Computed values

We ran optB88-vdW//rev-vdW-DF2 on the reaction PF* → F* + P* on Mo(110) (remark: not checked against measurements) and found that its ΔE of reaction with adsorbates at infinite separation is -1.12 eV. We ran RPBE//rev-vdW-DF2 on the reaction CH3N* → CH2N* + H* on Al-terminated RuAl(100) (remark: not checked against measurements) and found that its ΔE of reaction with adsorbates at infinite separation is 0.07 eV. We ran PBE0-D3(BJ) on r²SCAN+rVV10 geometries on the reaction Si-O + H2O → Si-OH + H-O of one molecule with one Si-O bond in amorphous Y2Si2O7 network (at a representative 1.64 Å Si–O bond, with the attacked Si coordinated by 4 O, and the leaving O by 1 Si and 2 Y at 97° and 124° to that bond) (remark: the same calculation in r2SCAN+rVV10 missed its lab check on reaction energies; a learned potential made the glass; other bonds change too; the search is unsure in glasses with a metal) and found that its overall reaction energy from the free gas molecule and guest-free glass to the product (negative if downhill) is 0.44 eV. We ran r²SCAN+rVV10//rev-vdW-DF2 on the reaction CH2NC* → CH2* + CN* on Ni-terminated δ-Ni2Si(100) (axes b < a < c) (remark: not checked against measurements) and found that its ΔE of reaction with adsorbates at infinite separation is -0.47 eV. When the dissociation of adsorbed PO into adsorbed O and adsorbed P on the Si-terminated (111) surface of C54 TiSi2 is calculated with optB88-vdW//rev-vdW-DF2 (remark: not checked against measurements), the ΔE of reaction with adsorbates at infinite separation is -0.95 eV. We ran optB88-vdW//rev-vdW-DF2 on H2* + O* → OH* + H* on an Si-terminated tetragonal-phase WSi2(112) slab (remark: not checked against measurements; the surface itself rearranges) and found that its ΔE of reaction with adsorbates at infinite separation is -0.89 eV. When the reaction O-H* + SiMe3(NMe2) → O-SiMe3* + HNMe2 (first ligand exchange) on hydroxylated α-Al2O3(1-102), with 4.1 terminal OH and 4.1 bridging OH per nm² (1.22 nm² surface cell) is calculated with rev-vdW-DF2//r²SCAN+rVV10 (remark: not checked against measurements), the reaction energy ΔE, separated reactants → separated products, at the most favorable site found is -0.94 eV. When the elementary step SiH2N(C(CH3)(NCH(CH3)2))(CH(CH3)2)* → SiH2* + iPr-AMD* over Co(0001) (iPr-amd: N,N'-diisopropylacetamidinate) is calculated with optB88-vdW//rev-vdW-DF2 (remark: not checked against measurements), the ΔE of reaction with adsorbates at infinite separation is -0.03 eV. When the reaction Ni(dmap)2* → Ni(dmap)* + dmap* on Al/Ni-terminated NiAl(110) (dmap: 1-dimethylamino-2-propoxide) is calculated with rev-vdW-DF2 (remark: this method puts whole depositions too far uphill), the ΔE of reaction with adsorbates at infinite separation is -1.38 eV. We ran ωB97M-V//r²SCAN+rVV10 on the reaction O-H* + B2H6 → O-B2H5* + H2 on dried amorphous SiO2, with strained, exposed Si and 1.4 free OH per nm² (1.45 nm² cell) (remark: not checked against measurements; one patch of a glass that a learned potential made; other bonds change too; the gaseous product is hardly bound there; the slab has a lower form) and found that its ΔEr for forming the adsorbed products from the non-interacting reactants is 0.04 eV. We ran r²SCAN+rVV10//rev-vdW-DF2 on the surface reaction CHNH_ads → HCN_ads + H_ads on single-crystal Ir(111) (remark: not checked against measurements) and found that its ΔE of reaction with adsorbates at infinite separation is 0.40 eV. When the reaction SiH2SiH2* → 2 SiH2* on Si-terminated IrSi(011) (axes b < a < c) is calculated with RPBE//rev-vdW-DF2 (remark: not checked against measurements; an adsorbate has partly split; a pose with a barely broken bond is lower), the ΔE of reaction with adsorbates at infinite separation is -0.71 eV. When the surface reaction cyclo[C(C)CHCHC(CC)CHCH](a) → CHCHC(CC)CHCHCC(a) on the Ru(0001) facet is calculated with rev-vdW-DF2 (remark: not checked against measurements), the ΔE of reaction with adsorbates at infinite separation is 0.60 eV. When Ni adatom formation via Ni(CH3N(CH3)CHCH(CH3)O)* → Ni* + CH3N(CH3)CHCH(CH3)O* on the Si-terminated (111) face of NiSi2 is calculated with optB88-vdW//rev-vdW-DF2 (remark: this method puts whole depositions too far uphill), the ΔE of reaction with adsorbates at infinite separation is 0.29 eV. We ran optB88-vdW//rev-vdW-DF2 on scission of AlClI* into AlCl* and I* on γ-TiAl(110) terminated by Al (remark: this method puts whole depositions too far uphill) and found that its ΔE of reaction with adsorbates at infinite separation is 0.15 eV. We ran rev-vdW-DF2//r²SCAN+rVV10 on the reaction Cl* + H* → HCl(g) (recombinative desorption) at the two atoms of one dimer (Si-Cl and Si-H) on otherwise clean Si(001)-2×1 under −3.0% in-plane strain (2.22 nm² surface cell) (remark: not checked against measurements) and found that its ΔE_rxn (separated products) is 2.59 eV. We ran optB88-vdW//rev-vdW-DF2 on Zn(C2H5)(acac)(ads) → Zn(C2H5)(ads) + acac(ads) on Rh(111) (acac: acetylacetonate) (remark: this method puts whole depositions too far uphill) and found that its ΔE of reaction with adsorbates at infinite separation is 0.05 eV. We ran r²SCAN+rVV10//rev-vdW-DF2 on the decomposition of chemisorbed or physisorbed ScI2 to surface-bound ScI and I on Al/Sc-terminated Al3Sc(111) (remark: this method puts whole depositions too far uphill) and found that its ΔE of reaction with adsorbates at infinite separation is 0.83 eV. When the splitting of cyclo[CH2CH2CHCHCH] into cyclopentadiene and atomic hydrogen on tungsten (110) (all species adsorbed) is calculated with optB88-vdW//rev-vdW-DF2 (remark: not checked against measurements), the ΔE of reaction with adsorbates at infinite separation is -0.60 eV. When loss of one Br atom from adsorbed NbBr4 to the surface, forming NbBr3* and Br*, on Si-terminated NbSi2(10-12) is calculated with r²SCAN+rVV10//rev-vdW-DF2 (remark: this method puts whole depositions too far uphill; the surface itself rearranges), the ΔE of reaction with adsorbates at infinite separation is -0.83 eV. When the decomposition of chemisorbed or physisorbed CH3CNCH3 to surface-bound CH3CNCH2 and H on Al/Rh-terminated RhAl(110) is calculated with rev-vdW-DF2 (remark: not checked against measurements), the ΔE of reaction with adsorbates at infinite separation is 0.64 eV. When the reaction [C5H7O2]* + MoCl5 → Cl* + [C5H7O2]MoCl4* at a full inhibitor layer of acetylacetone (enol) (bound by Hacac + OH* → C5H7O2* + H2O; 3.3 per nm²), less one molecule per cell, on amorphous HfO2 with 6.7 OH per nm² (1.19 nm² cell) is calculated with r²SCAN+rVV10 (remark: not checked against measurements; one patch of a glass that a learned potential made), the ΔEr for forming the adsorbed products from the non-interacting reactants is -0.33 eV. When the reaction SiH3* + H* → SiH2* + H2(g) (elimination from an adsorbed fragment; the group's H leaves with the other site's H, and its Si atom bonds to that site) at neighbouring atoms of two dimers in one row (Ge-SiH3 and Ge-H) on H/Si(001)-(2×1), H-covered everywhere but the reaction site (2.36 nm² surface cell) is calculated with rev-vdW-DF2//r²SCAN+rVV10 (remark: not checked against measurements), the ΔE_rxn (separated products) is 0.90 eV, the E_rxn, adsorbed final state, no desorption is 0.84 eV and the product desorption energy is 0.06 eV. When the reaction O-H* + Ru(EtCp)2 → O-Ru(EtCp)* + EtCpH (Ru(EtCp)2 = bis(ethylcyclopentadienyl)ruthenium) on amorphous Si2N2O substrate exposing 1.7 NH2, 3.4 OH and 3.4 NH sites per square nanometer (1.18 nm² supercell) is calculated with optB88-vdW//r²SCAN+rVV10 (remark: not checked against measurements; its edge-sharing tetrahedra may be unusually reactive; one patch of a glass that a learned potential made; the slab has a lower form), the ΔEr for forming the adsorbed products from the non-interacting reactants is 0.15 eV, the reaction energy from the separated reactants to the separated products is 1.82 eV, the overall reaction energy, separated reactants to separated products (annealed surface) is 1.74 eV and the by-product desorption energy is 1.67 eV.